NiAg7 (space group Fm-3m) by PBEsol → density of states within about 0.2 eV of the Fermi level 0.300 states/eV per atom, shear modulus (Hill average) 41.46 GPa, Young's modulus (Hill average) 112.4 GPa, elastic constant C11 158.3 GPa, elastic constant C12 114.5 GPa, elastic constant C44 63.51 GPa
VNb2 (space group Cmmm, No. 65) by HSE06 → density of states within about 0.2 eV of the Fermi level 1.213 states/eV per atom
PtPdCuSn (space group I-4m2) by LDA → density of states within about 0.2 eV of the Fermi level 0.306 states/eV per atom, mean Fermi velocity 8.465 10⁵ m/s
LaRhBN (space group P4/nmm, No. 129) by optPBE-vdW → density of states within about 0.2 eV of the Fermi level 0.229 states/eV per atom
TiIr (space group Cmcm, No. 63), same cell size and shape as VIr by PBEsol → density of states within about 0.2 eV of the Fermi level 0.853 states/eV per atom
AlSn3Cu2 (space group Fmm2, No. 42), uniaxially strained by -3.6% along [010] by PBEsol+D3 → density of states within about 0.2 eV of the Fermi level 0.366 states/eV per atom
AgTi2As3 (space group P-4m2, No. 115) by PBEsol → density of states within about 0.2 eV of the Fermi level 0.508 states/eV per atom, shear modulus (Hill average) 39.62 GPa, Young's modulus (Hill average) 107.4 GPa, elastic constant C11 197.7 GPa, elastic constant C12 116.7 GPa, elastic constant C13 74.13 GPa
lutetium (space group P63/mmc, No. 194) by PBEsol → density of states within about 0.2 eV of the Fermi level 1.640 states/eV per atom, mean Fermi velocity 3.037 10⁵ m/s, Drude plasma energy (mean over directions) 4.399 eV, Drude plasma energy (in the basal plane) 3.709 eV, Drude plasma energy (along c) 5.525 eV, resistivity times mean free path, ρλ (mean over directions) 9.382 10⁻¹⁶ Ω m²
ScTiSnN (space group P-6m2, No. 187) by r²SCAN → density of states within about 0.2 eV of the Fermi level 0.479 states/eV per atom
CuIn (space group P63/mmc), +1.5% uniaxial strain along [1-100] by r²SCAN → density of states within about 0.2 eV of the Fermi level 0.422 states/eV per atom, mean Fermi velocity 10.55 10⁵ m/s, energy relative to the unstrained cell 0.193 meV/atom, uniaxial stress, positive in tension 0.309 GPa
Ba6PtAg (space group Amm2, No. 38), same cell size and shape as Ca6PtAg by PBEsol → density of states within about 0.2 eV of the Fermi level 0.991 states/eV per atom
SrZn2 (space group P6/mmm, No. 191) by HSE06 → density of states within about 0.2 eV of the Fermi level 0.613 states/eV per atom, mean Fermi velocity 6.703 10⁵ m/s
BaAgAl2Si (space group Imm2, No. 44) by SCAN → density of states within about 0.2 eV of the Fermi level 0.246 states/eV per atom
KSrTi2O6 (space group P4/mmm) by optB88-vdW+U → density of states within about 0.2 eV of the Fermi level 0.471 states/eV per atom
RuAl7 (space group P-1, No. 2) by SCAN → density of states within about 0.2 eV of the Fermi level 0.440 states/eV per atom
L12 VNi3 by PBEsol → density of states within about 0.2 eV of the Fermi level 1.260 states/eV per atom, mean Fermi velocity 1.523 10⁵ m/s, spin polarisation near the Fermi level 84.36 %, shear modulus (Hill average) 101.7 GPa, Young's modulus (Hill average) 266.5 GPa, elastic constant C11 331.1 GPa
TaNbInC (space group P-6m2, No. 187) by AM05 → density of states within about 0.2 eV of the Fermi level 0.409 states/eV per atom
Ti2VSi2 (space group P4/mbm, No. 127), uniaxially strained by -0.5% along [110] by MS2 → density of states within about 0.2 eV of the Fermi level 0.507 states/eV per atom
AgInSn (space group Cm, No. 8) by optB86b-vdW → density of states within about 0.2 eV of the Fermi level 0.400 states/eV per atom, mean Fermi velocity 10.86 10⁵ m/s
AgCuAl2 (space group R3m, No. 160) by PBEsol → density of states within about 0.2 eV of the Fermi level 0.370 states/eV per atom, shear modulus (Hill average) 35.31 GPa, Young's modulus (Hill average) 95.90 GPa, elastic constant C11 148.8 GPa, elastic constant C12 97.64 GPa, elastic constant C13 75.58 GPa
FeGeN2 (space group P63/mmc, No. 194) by r²SCAN → density of states within about 0.2 eV of the Fermi level 0.443 states/eV per atom, spin polarisation near the Fermi level -30.74 %, shear modulus (Hill average) 111.0 GPa, Young's modulus (Hill average) 271.7 GPa, elastic constant C11 247.2 GPa, elastic constant C12 42.99 GPa
Ca2RhCuN (space group P4/mmm) by LDA → density of states within about 0.2 eV of the Fermi level 0.395 states/eV per atom
NbZnPt2 (space group P4/mmm, No. 123) by LDA → density of states within about 0.2 eV of the Fermi level 0.774 states/eV per atom, mean Fermi velocity 3.335 10⁵ m/s
Ir2TiGa (space group Fm-3m) by HSE06 → density of states within about 0.2 eV of the Fermi level 0.852 states/eV per atom, mean Fermi velocity 2.666 10⁵ m/s
Ta7Pt (space group I4/mmm, No. 139) by LDA → density of states within about 0.2 eV of the Fermi level 0.705 states/eV per atom
BaNiLiGa (space group R3m, No. 160) by rSCAN → density of states within about 0.2 eV of the Fermi level 0.769 states/eV per atom, mean Fermi velocity 3.082 10⁵ m/s
Ag4Pt2GaGe (space group P-6m2) by HSE06 → density of states within about 0.2 eV of the Fermi level 0.347 states/eV per atom
PbCdSn2Sb4 (space group I-4, No. 82) by SCAN+rVV10 → density of states within about 0.2 eV of the Fermi level 0.450 states/eV per atom
TiNbSnC (space group P63mc), on the lattice of TiNbGaC by r²SCAN → density of states within about 0.2 eV of the Fermi level 0.457 states/eV per atom
tantalum disulfide (space group R-3m, No. 166) by rev-vdW-DF2 → density of states within about 0.2 eV of the Fermi level 0.503 states/eV per atom, mean Fermi velocity 5.230 10⁵ m/s
LaAuPd2 (space group R3m), on the lattice of LaAuCu2 by revTPSS → density of states within about 0.2 eV of the Fermi level 0.572 states/eV per atom, mean Fermi velocity 3.743 10⁵ m/s
FeGa2Al6 (space group P-62m) by HISS → density of states within about 0.2 eV of the Fermi level 0.231 states/eV per atom, spin polarisation near the Fermi level 5.37 %, largest spin moment on one atom 1.734 μB